Calculated properties

Crystal	Symmetry	System	Functional	Remark	Result
Rh2Si(111) surface	#62	outer planes as cut: Si/Si/Rh/Rh at depths of 0.0/0.2/0.3/0.5 Å, axes: 5.5 × 3.9 × 7.4 Å	RPBE//rev-vdW-DF2	not checked against measurements	electron work function 4.5 eV
amorphous In-Ga-Zn oxide (In:Ga:Zn = 1:3:2)	-	Zn atom (bonded to 5 O at 1.88 to 2.29 Å), defect-free, quenched sample 2	r2SCAN with semicore states	such values missed their lab check; a learned potential made the glass	⁶⁷Zn NMR quadrupolar coupling parameter C_Q -26.4 MHz
zincblende SiGe	-	interstitial Ta (Ta_i) diffusion, an ordered alloy, path: the lowest for long-range travel, charge 0	r2SCAN	a change of spin could lower the barrier; a doubtful electronic state; it may have changed its form; not checked against measurements	Em at -2% biaxial (001) in-plane strain, most favourable orientation 2.313 eV
amorphous InGaZnO4 with a low mass density of 4.75 g cm⁻³	-	Ga atom (neighbours O at 1.83, 1.85 and 1.86 Å; H at 1.69 Å; nearest metal In at 2.97 Å; 1.69 Å from the defect) at an O vacancy holding two H (charge +2; as one H on metal and a hydroxyl; the missing O was bonded to 2 In, 1 Ga and 1 Zn; nearest metals Ga at 1.9 Å, In at 2.2 Å, In at 2.6 Å, Zn at 2.6 Å and Zn at 3.5 Å)	HSE06 ΔSCF on r2SCAN geometries	not checked against measurements; a learned potential made the glass; without the cell's charged background, about 0.2 eV higher per unit of positive charge	core-electron binding energy shift ΔCEBE of Ga 2p from the Ga mean in the defect-free film 0.48 eV
GaAs	#216	undissociated screw dislocation, Burgers vector 1/2⟨110⟩, line along ⟨110⟩, core structure: shuffle set, in the middle of a six-membered ring, dipole array with cores 20 Å apart	r2SCAN	not checked against measurements	core energy for a core radius of one Burgers vector 0.451 eV/Å; dislocation line energy (core + elastic) 0.838 eV/Å; elastic energy prefactor Kb²/(4π) of the dislocation line 0.358 eV/Å; volume change per unit length of dislocation 1.5 Å³/Å
ZnS	#186	(10-10) inversion domain boundary with the IDB* structure, after in-plane rigid-body translation from the ideal structure, repeat period 30 Å	r2SCAN	not checked against measurements; a shift away from the gap comes only from the repetition	calculated BGN -0.016 eV; ΔEv relative to the perfect crystal -0.001 eV; conduction-band-edge shift with respect to the defect-free crystal, ΔE_CBM 0.016 eV
bare W(110)	-	reaction MoF6 → MoF5* + F* at a full inhibitor layer of aniline (bound by aniline → C6H6N* + ½ H2; 2.0 per nm²), 1.48 nm² cell, gas at 10 Pa	transition-state theory on r2SCAN+rVV10	not checked against measurements; an unconfirmed saddle; other bonds change too; with estimated vibrations	log10 of the net rate per site in s⁻¹ at 250 °C, ignoring competing reactions 4.2; log10 of the net rate per site in s⁻¹ at 400 °C, ignoring competing reactions 4.1; log10 of the net rate per site in s⁻¹ at 550 °C, ignoring competing reactions 3.8
CO adsorption on chlorinated monoclinic HfO2(-111) bearing 2.3 μ1-Cl and 6.9 μ2-Cl per nm²	-	molecular adsorption, coverage 0.76 nm⁻²	HSE06-D3//r2SCAN+rVV10	not checked against measurements	E_ads (negative for stable adsorption) -0.19 eV
bare Cu(111)	-	surface Cu atom (bonded to 9 Cu, and to Si of the adsorbate; level with the adsorbate-free surface's top heavy atom; Cu-Cu 2.49 to 2.56 Å, Cu-adsorbate Si 2.33 Å) beside reacted SiH3(NiPr2) (split into C6H16NSi (on Cu) and H (on Cu)), coverage 1.14 per nm²	RPBE ΔSCF on r2SCAN+rVV10 geometries	its lab check passed, but had no case like this; other products may be lower	BE(Cu 2p3/2) relative to the Fermi edge with single-line experimental calibration 933.07 eV; Cu 2p3/2 core-level shift with respect to the substrate line 0.26 eV
reaction CH3C(C)CH3* + O* → CH3C(C)CH2* + OH* on the Ru(0001) surface	-	-	harmonic transition-state theory on RPBE//rev-vdW-DF2	-	log10(kf/s⁻¹) at 200 °C, per site at unit coverages 0.3; log10(kf/s⁻¹) at 300 °C, per site at unit coverages 2.5; log10(kf/s⁻¹) at 400 °C, per site at unit coverages 4.1; log10 of the reverse rate constant in s⁻¹ at 300 °C, per site at unit coverages 7.7
splitting of surface-bound Ta(HBr)(NH)Br3 into surface-bound Ta(NH)Br3 and HBr on the nitrogen-terminated (10-11) face of the epsilon phase of TaN	-	-	optB88-vdW//rev-vdW-DF2	the same calculation in rev-vdW-DF2 missed its lab check	reaction barrier measured from the adsorbed reactant 0.08 eV
SnO2(110) (rutile, clean surface)	-	surface O atom (bonded to 2 Sn; level with the surface's top heavy atom; one of 6 alike)	r2SCAN on r2SCAN+rVV10 geometries	-	ground-state QTAIM charge of O -1.19 e; O Bader charge (core-hole state, incl. hole charge) -0.74 e
isolated neutral Li–V atom pair	-	lowest state found, a positive value means V is the positive end of the dipole	scalar-relativistic r2SCAN	-	electric dipole moment at an internuclear distance of 0.7 Å 2.87 D; electric dipole moment at an internuclear distance of 0.8 Å 2.78 D; electric dipole moment at an internuclear distance of 0.9 Å 2.45 D; electric dipole moment at an internuclear distance of 1 Å 2.00 D; electric dipole moment at an internuclear distance of 1.1 Å 1.78 D; electric dipole moment at an internuclear distance of 1.2 Å 1.39 D
polar o-phase (Pca21) ZrO2 (100) film with 6 layers of metal ions and vacuum on both sides	-	2 Al_Zr (top cation layer) + 1 V_O per 1×2 cell, cell area 51 Å², clean slab, polar axis ∥ [001]	LDA on r2SCAN+rVV10 geometries	not checked against measurements	solution energy E_sol with respect to α-alumina and monoclinic ZrO2 0.074 eV per Al; dopant-induced shift in the vacuum-level step ΔE_vac (dopant side minus far side) 0.47 eV
substitutional F at the O site in a-InGaZnO with In:Ga:Zn = 1:3:6	-	Fermi level at the conduction band edge, reference states ½F2 and ½O2, oxygen site with original nearest neighbors Ga (1.93 Å) and Zn (1.96, 1.99, 2.05 Å)	HSE06	a learned potential made the glass; not checked against measurements; one site in one model	energy required to form the defect in charge state +1 -0.48 eV; energy required to form the defect in charge state -1 1.18 eV
gas-phase electron-impact dissociative ionization e + RuO2I → RuOI⁺ + O + 2e	-	-	PBE0-D3(BJ)//ωB97X-D3(BJ)	not checked against measurements; a ground state's spin is unsure	0 K thermochemical limit for the reaction 13.72 eV
gaseous InOBr	-	name: bromooxoindium	ωB97X-D3(BJ)	-	Hirshfeld charge q(In) 0.68 e; Hirshfeld charge q(O) -0.53 e; Hirshfeld charge q(Br) -0.15 e
H-terminated Si(100)-(2×1) with one H per dimer atom	-	reaction Si-H* + SiMe3(OMe) → Si-SiMe3* + MeOH (ligand exchange on a hydrogen-ended surface), 1.18 nm² surface cell	RPBE//r2SCAN+rVV10	not checked against measurements	activation energy from the adsorbed state 2.21 eV; ΔETS with reactants at infinite separation as reference 2.51 eV; reverse barrier height with respect to the products in their adsorbed state 1.30 eV; effective energy barrier including the desorption step (largest climb from any state to any later state) 2.51 eV
aqueous cleavage of the Ge-H bond of GeH(GeH3)2-H (a cluster model of germanium) by OH⁻ with N(CH3)4⁺	-	microsolvated by 3 additional waters, 1 M etchant with its components preassociated, direct no-adduct channel other than the lowest identified	ωB97M-V/SMD//B3LYP-D4	this method missed its lab check; ωB97M-V's barriers for Ge and SiGe are far above those from measured etch rates	Gibbs free energy barrier at 25 °C (largest rise from the reactants or any preceding minimum) 123.9 kJ/mol
N_Te substitution with a neighbouring V_Te on the far side of free-standing 1L 2H-MoTe2	-	-	HSE06	a lower bound, as the guest's own compounds aren't counted; not checked against measurements	neutral defect formation energy (Mo-rich, N from N2 gas) 1.42 eV; neutral defect formation energy (Te-rich, N from N2 gas) 2.42 eV
appearance of Cl⁺ from gaseous BCl2(O2CH) under electron impact (co-products: BCl(O2CH) + 2 e⁻)	-	-	PBE0-D3(BJ)//ωB97X-D3(BJ)	not checked against measurements	0 K thermochemical limit for the reaction 17.24 eV
reaction IrCp(CO)2* + H* → Ir(CO)2* + CpH* on Ir(111)	-	-	optB88-vdW//rev-vdW-DF2	the same calculation in rev-vdW-DF2 missed its lab check; the saddle is only one stage's, and another may be higher; a lower path, on which other bonds change too, may exist; DFT didn't follow the whole path	ETS − EIS, with the reactants adsorbed separately as the initial state 1.19 eV
Ni_3 on the α-cristobalite SiO2(101) surface, surface F concentration 4.9 nm⁻²	-	best structure from the search, no reaction with the substrate	rev-vdW-DF2	the same calculation in r2SCAN+rVV10 missed its lab check; an atom lies within the surface; includes the cost of raising sunken adatoms to the surface; rests on an intact structure that is metastable against reacting with the surface	average adatom–adatom binding energy per atom of the cluster, isolated-adatom reference (positive = attractive) 1.03 eV; energy cost of splitting off one atom as an isolated adatom 2.18 eV
interstitial hydrogen close to the interface between Al2O3 and GaN(0001)	-	a-Al2O3 on Ga-face GaN(0001), interface 1, 3.7 Å into the a-Al2O3, 1 O neighbours for q = +1, 1 Al for q = -1	r2SCAN	one site in one model; its depth differs with its charge; the same calculation in HSE06 missed its lab check	energy of the +1/-1 transition level relative to the valence-band edge of GaN 2.19 eV